DFT results

DFT-PBEsol gives CaMg2Zn3 (space group P4/mmm) (remark: without LO-TO splitting) a highest zone-center phonon of 244 cm-1.
DFT-PBEsol predicts that tetragonal NiPd5 (space group P4/mmm) (remark: without LO-TO splitting) has a highest zone-center phonon of 246 cm-1.